Simulation summary

At the DFT (r2SCAN) level, La3Pd4Sn7 (space group C2/m) shows a number of electrons in occupied 5s states per Sn atom of 1.4, an occupied Sn 5s band centre relative to E_F of -7.43 eV, a number of electrons in occupied 5p states per Sn atom of 2.6 and an occupied Sn 5p band centre relative to E_F of -2.89 eV. According to DFT (r2SCAN), orthorhombic Sr₃WN₃ (space group No. 63) has a number of electrons in occupied 5d states per W atom of 4.1, an occupied W 5d band centre relative to E_F of -4.23 eV, a number of electrons in occupied 2p states per N atom of 4.4 and an occupied N 2p band centre relative to E_F of -4.15 eV.